Calculated properties

[r²SCAN with HSE06 band edges] monoclinic zirconium(IV) oxide, cobalt-on-zirconium substitution (Co_Zr), growth conditions chosen to minimise the dopant's formation energy, chemical potentials of -1.77 eV (Co) and -9.04 eV (Zr) referenced to the elements (remark: not checked against measurements): formation energy with Fermi level at valence band top (charge +3) = 0.60 eV, formation energy with Fermi level at valence band top (charge +2) = 0.90 eV, formation energy with Fermi level at valence band top (charge +1) = 1.78 eV, formation energy with Fermi level at valence band top (charge 0) = 2.73 eV, formation energy with Fermi level at valence band top (charge -1) = 4.15 eV, formation energy with Fermi level at valence band top (charge -2) = 6.56 eV
[binary-encounter-Bethe (BEB) theory on Hartree-Fock orbitals with an ωB97M-V threshold] gaseous RuMeF3, name: trifluoro(methyl)ruthenium (remark: not checked against measurements; Hartree-Fock's electronic state may differ from DFT's; a ground state's spin is unsure): total electron-impact ionization cross section at 100 eV = 9.35 Å², total electron-impact ionization cross section at 200 eV = 8.46 Å², total electron-impact ionization cross section at 500 eV = 5.52 Å², total electron-impact ionization cross section at 1000 eV = 3.50 Å²
[hybrid DFT (HSE06)] amorphous indium gallium oxide (In:Ga = 3:1 in atomic ratio) with interstitial oxygen, peroxo site, q = 0 geometry: d(O–Ga) = 1.95 Å, d(O–In) = 2.22 Å, d(O′–Ga) = 1.93 Å, d(O′–In) = 2.33 Å (remark: a learned potential made the glass; not checked against measurements, and a related check on crystals missed; a single hole may be bound too weakly; one site in one model): transition level below conduction band (0/-1) = 0.07 eV, transition level below conduction band (-1/-2) = 0.87 eV, transition level above valence band (0/-1) = 2.20 eV, transition level above valence band (-1/-2) = 1.40 eV
[LAK on r²SCAN geometries] amorphous InGaZnO4 of low density (4.75 g/cm³), interstitial H (charge 0; as H on metal; nearest metals Zn at 1.8 Å, Zn at 1.8 Å, In at 2.7 Å, Ga at 2.9 Å and In at 3.1 Å) (remark: not checked against measurements; a learned potential made the glass; the structure isn't a minimum in HSE06; this form is never the stable one in HSE06): standard deviation of the whole ESR pattern from In, Ga and H hyperfine splittings = 15.4 mT, standard deviation of the whole ESR pattern from In, Ga and H hyperfine splittings (without the nucleus that adds most) = 8.4 mT, participation ratio of the spin (as a share of a cell of about 170 atoms) = 0.049
[PBE0-D3(BJ)//ωB97X-D3(BJ)] gas-phase dissociative electron attachment e⁻ + CH2NMe2 → NMe2 + CH2⁻, parent molecule: dimethylaminomethyl radical (remark: not checked against measurements): thermochemical threshold energy at 0 K = 3.52 eV
[optB88-vdW//rev-vdW-DF2] elementary step *Si2H6 → *SiH3SiH2 + *H on Si-terminated C54-TiSi2(111) in the presence of 4.4 preadsorbed CH3CH(CH3)O per nm², 1.36 nm² of surface per periodic cell (remark: the same calculation in rev-vdW-DF2 missed its lab check on clean surfaces' barriers; the layer has a lower arrangement that the search missed; the surface itself rearranges; counts from the reactant's rearranged layer; the top may be too high, as its layer is in a higher form than the reactant's; the search may have missed a lower arrangement of the layer; the barrier may be far too high, as the top wasn't joined to the reactant; no saddle, as the path falls straight to the products; further bonds break past the saddle): energy of the proposed path's top relative to the gas-phase reactant = 0.96 eV
[PBEsol at r²SCAN's lattice] beta-trisilicon tetranitride, complex formed by a carbon-on-nitrogen substitution and a nitrogen-site vacancy (C_N–V_N), charge +2, C1 but nearly Cs symmetry, local vibrational mode: the only one, mainly a stretch of Si-C (remark: the structure may be metastable in r2SCAN): harmonic wavenumber = 1180 cm-1
[r²SCAN on r²SCAN+rVV10 geometries] bare (001) surface of monoclinic HfO2, surface O atom (bonded to 2 Hf, and to Si of the adsorbate; 0.1 Å above the adsorbate-free surface's top heavy atom) beside reacted SiH4 (split into SiH3 (on Hf and O) and H (on Hf)), θ = 0.95 nm⁻² (remark: the surface is metastable, as it has a lower form; other products may be lower): Bader charge of O (ground state) = -1.51 e, Bader charge of O (with the core hole, counting its charge) = -0.88 e
[DD-r²SCAN] 4H-carborundum (P6_3mc), silver-on-silicon substitution (Ag_Si), hexagonal Si site, spin moment 1 μB in charge state -2 and 0 μB in charge state -3, metastable in charge state -3 (remark: such barriers missed their lab check, and real ones can be far lower): classical capture barrier from the configuration-coordinate curves (electron capture at charge -2) = 0.24 eV, Marcus capture barrier (electron capture at charge -2) = 0.25 eV
[LAK on r²SCAN geometries] amorphous In-Ga-Zn oxide (In:Ga:Zn = 3:1:2), Zn atom (bonded to 4 O; 2.38 Å from the defect) at interstitial H (charge -1; as a hydroxyl; nearest metals Zn at 2.4 Å, Zn at 2.4 Å, Zn at 2.6 Å, In at 2.6 Å and In at 2.7 Å) (remark: such values missed their lab check; a learned potential made the glass; it may ionize in a larger cell; metals trap two of the electrons, and in HSE06 such forms are almost never as stable as charge +1): quadrupole coupling C_Q of ⁶⁷Zn = 11.4 MHz
[r²SCAN+rVV10] Hf adatom on a free-standing 1T-PtS2 monolayer containing a single top-layer S vacancy (remark: not checked against measurements; a trap on the path costs more to leave; from below, a trap on the path costs more to leave; assumes that the spin changes freely): barrier to pass through the sheet from where it lands (from above) = 2.88 eV, barrier to pass through the sheet from where it lands (from below) = 0.21 eV
[r²SCAN+rVV10] Co adatom on a free-standing 1T-HfSe2 monolayer containing a single top-layer Se vacancy, at the transition state for crossing the sheet: height above the sheet's mid-plane = 0.32 Å, Bader charge of Co = -0.29 e, shortest Co-Hf distance = 2.42 Å, shortest Co-Se distance = 2.62 Å, deformation energy of the sheet = 0.24 eV
[a collision-limit estimate on ωB97M(2)//PBE0-D3(BJ)] gas-phase reaction MoO(NEt2)4 → MoO(NEt2)3 + NEt2 (remark: not checked against measurements): log10 of an upper bound on the high-pressure rate constant in s⁻¹ (200 °C) = 3.6, log10 of an upper bound on the high-pressure rate constant in s⁻¹ (300 °C) = 6.8, log10 of an upper bound on the high-pressure rate constant in s⁻¹ (400 °C) = 9.1
[transition-state theory on r²SCAN+rVV10] Cu2O(100) with 5.6 bridging OH per nm² (a model of copper's native oxide), MoCl5 adsorbed on a full inhibitor layer of (dimethylamino)trimethylsilane (bound by SiMe3(NMe2) + H* → SiC3H9* + C2H7N; 2.8 per nm²), less one molecule per cell,, 1.43 nm² cell, gas at 10 Pa (remark: not checked against measurements; with estimated vibrations): log10 of the equilibrium fractional coverage by the intact molecule, ignoring reactions (400 °C) = 0.0
[CCSD(T)//ωB97X-D3(BJ)] dissociative electron attachment to gas-phase CFBrI yielding CFI⁻ + Br (remark: not checked against measurements): thermochemical threshold energy at 0 K = 0.42 eV
[optB88-vdW//r²SCAN+rVV10] bare Ru(0001), HfI4 adsorbed on a full inhibitor layer of butylphosphonic acid (bound by BuPO3H2 → PC4H10O3* + ½ H2; 5.7 per nm²), less one molecule per cell,, 1.57 nm² cell (remark: not checked against measurements; the reference layer relaxed to a lower form): molecular adsorption energy (negative if bound) = -0.67 eV
[DFT (r2SCAN)] amorphous In-Ga-Zn-O (In:Ga:Zn = 4:2:3), O atom (bonded to 2 In and 2 Zn; 2.78 Å from the defect) at an O vacancy holding one H (charge +1; as H on metal; the missing O was bonded to 3 In and 1 Zn; nearest metals In at 2.1 Å, In at 2.3 Å, Zn at 2.3 Å, In at 2.4 Å and Zn at 3.2 Å) (remark: not checked against measurements; a learned potential made the glass; without the cell's charged background, about 0.2 eV higher per unit of positive charge; with the core hole its sign may differ): initial-state O 1s binding-energy shift (relative to its element's mean in the defect-free film) = 0.46 eV, initial-state O 1s binding-energy shift (relative to the same atom without the defect) = 0.11 eV
[ωB97M-V/C-PCM//B3LYP-D4] oxidation by aqueous H2O2 of the Si-Si bond at a (100)-like Si(OH)2-Si edge site of the H-terminated Si10 cage model of silicon, multistep oxidation in 1 M etchant with 3 extra explicit solvent waters (remark: this method missed its lab check; in ωB97M-V/SMD it lies below a neighboring minimum, so is no barrier from that side): Gibbs energy of the first transition state relative to the separated reactants (Si-O forms and H transfer, 25 °C) = 72.5 kJ/mol
[harmonic transition-state theory on rev-vdW-DF2] the reaction AlH(CH3)Cl* → AlH(CH3)* + Cl* on Al/Ni-terminated NiAl(110) (remark: this method missed its lab check on barriers): log10 of the forward rate constant in s⁻¹ (200 °C) = 7.0, log10 of the forward rate constant in s⁻¹ (300 °C) = 8.1, log10 of the forward rate constant in s⁻¹ (400 °C) = 8.8, log10 of the backward rate constant in s⁻¹ (300 °C, per site at unit coverages) = 11.3, log10 of the reaction probability per collision from the gas (300 °C) = 0.0
[B2GP-PLYP-D3(BJ)//ωB97X-D3(BJ)] gas-phase dissociative electron attachment e⁻ + SiMe3(OiPr) → SiMe2(OiPr) + CH3⁻ (remark: not checked against measurements): thermochemical threshold energy at 0 K = 3.93 eV
[RPBE//rev-vdW-DF2] NbBr2(ads) → NbBr(ads) + Br(ads) on Si-terminated NbSi2(10-12) (remark: this method puts whole depositions too far uphill; the surface itself rearranges): reaction energy (each species adsorbed separately) = -0.54 eV
[BEEF-vdW on rescaled rev-vdW-DF2 geometries] B in place of one Si atom in the top plane of the Mo/Si-terminated tetragonal MoSi2(110) surface, boron relaxes away from the ideal site (remark: the same calculation in rev-vdW-DF2 missed its lab check on pure metals): substitution energy (B taken from gaseous BH3 minus 3/2 H2, Si returned to solid Si) = 0.25 eV, segregation energy (from the like site 4.5 Å deep, negative if this site is favored) = -0.55 eV
[PW6B95-D3(BJ)//ωB97X-D3(BJ)] gas-phase reaction SiCl(CH3)3 + Si(OCH3)(OSiH3)3 → Si(CH3)3(OSi(OSiH3)3) + CH3Cl, second reactant: a molecular model of a methoxy group; surface modeled: silica (remark: not checked against measurements): reaction enthalpy at 298 K = -43.9 kJ/mol
[RPBE//rev-vdW-DF2] Ti(CH3NCH2) on Al-terminated Al3Ti(110) (remark: the same calculation in rev-vdW-DF2 missed its lab check): formation energy (against Ti(s), CH4(g), NH3(g) and H2(g)) = 2.25 eV